Calculated properties

At the rigid-ion Morse (force field) level, MgZnGe2O6 (R3, no. 146) (biaxial ε∥ = -2%, (0001) plane) shows a volume of 10 Å³/atom.

At the EAM (force field) level, Ag3Al5 (P4/mmm, no. 123) (biaxial ε∥ = +2%, (001) plane) shows a volume of 17 Å³/atom.